According to r2SCAN, the (10-12) surface of Zr3Ni2CuSn3 (P3m1) (no spin) has a surface energy of 1.74 J m-2.
According to r²SCAN+D4, Pt2Ag5H4 (#65) has a magnetic moment of 0.00 μB/atom.
According to r2SCAN, Ta6O (#12) has a magnetic moment of 0.00 μB/atom.
At the r²SCAN+rVV10 level, Tl2Mg3Te4 (Ibam) shows a magnetic moment of 0.00 μB/atom.
At the r2SCAN level, the CaBi2O6 (0001) surface (#162) shows a surface energy of 0.72 J m-2.
At the r2SCAN level, BaAl4 (#139) shows an atomic volume of 23.6 Å^3/atom.
According to r²SCAN+rVV10, Ta9IrSb2 (#115) has a theoretical energy band gap of 0.00 eV.
According to r2SCAN, LuAu3In2 (#164) has an average interband ε2 from 800 to 2500 nm of 64.8, an average C_abs/V of a small sphere in water (λ = 700–1350 nm) of 2.7 μm² per μm³ and an average C_abs/V of a small sphere in water (λ = 400–700 nm) of 15.2 μm² per μm³.
According to r2SCAN, CoPt2 (#141) has a saturation magnetization of 0.77 T, a magnitude of the spin polarisation of the Fermi-level density of states of 40 % and a min(E_non-FM) − EFM of 22 meV per magnetic atom.
At the r²SCAN+rVV10 level, DyInI3Br (#7) (remark: 4f moments left out) shows a magnetic moment of 0.00 μB/atom.
At the a photodiode's simulation (drift-diffusion, with HSE06's gap and AMSET on r²SCAN's bands) level, AlN (#58) (wavelength: 193, thickness: 2000, diameter: 80, bias: 5, gap: HSE06, bands: semilocal) shows a QE (λ = 193 nm) of 100 %.
At the MPB, on r²SCAN with the gap of HSE06 level, MgTe (F-43m) shows a shortest anomalous-dispersion wavelength λ_min of a waveguide of 770 nm.
At the r2SCAN level, MoTc2Si (#131) shows a shear modulus G of 102 GPa and a Young's modulus of elasticity of 274 GPa.
At the r2SCAN level, MoCoP (#62) shows a theoretical energy band gap of 0.00 eV.
At the r2SCAN level, V3Fe5CuGe (R3m) shows a shear modulus G of 37 GPa and a Young's modulus of elasticity of 103 GPa.
At the r²SCAN+U level, K3MoO4 (Pnma) (remark: the magnetic order is undecided) shows a magnetic moment of 0.12 μB/atom.